DFT results

| Compound | Symmetry | System | Theory | Remark | Result |
|---|---|---|---|---|---|
| (111)-oriented In2 Sc1 Sn1 surface | P4/mmm | - | RPBE | - | ΔE_O (RPBE) -0.57 eV; RPBE E_ad(CO) -0.82 eV; O adsorption energy minus CO adsorption energy (RPBE) 0.25 eV |
| Ag2HgGeTe2S2 | C2 | (100) surface | r2SCAN+rVV10 | - | VBM depth below vacuum 5.05 eV |
| Mg3 Nb2 O8 | I41/a | - | DFT-HSE06 | - | theoretical band gap 5.38 eV |
| O3-LiMoO2 | - | - | DFT-PBEsol | - | D_calc 6.37 g/cc; total density of states (TDOS) at E_F 0.24 per eV per atom |
| N2 Ta1 Zr3 | P21/m | - | DFT-r2SCAN | - | bulk elastic modulus 201 GPa |
| O6 Rh2 W1 | P42/mnm | - | DFT-PBEsol | - | bulk elastic modulus 261 GPa |
| ordered Hg0.5Cd0.5Te0.5S0.5 | R3m | Zn_i center | the study of a defect (r2SCAN+rVV10, against HSE06's band edges) | - | defect formation energy E_f (E_F at midgap, most favorable chemical potentials) 1.24 eV; formation energy of the interstitial with the Fermi level at midgap, referenced to the pure element 0.16 eV |
| Ga1 Y1 | Cmcm | - | DFT-r2SCAN | - | modulus of rigidity 49 GPa; Young's modulus 121 GPa |
| YB12 | Fm-3m | (100) surface | r2SCAN+rVV10 | - | E_surf 2.98 J/m2 |
| (130)-oriented Al1 Hf4 N2 surface | Cmcm | - | DFT-PBEsol | - | E_surf 1.87 J/m2 |
| (0001)-oriented Bi1 Li1 Na1 surface | P-62m | - | r2SCAN+rVV10 | - | E_surf 0.50 J/m2 |
| Na1 O2 Pr1 | I41/amd | - | DFT-HSE06 | 4f levels left out | theoretical band gap 4.74 eV |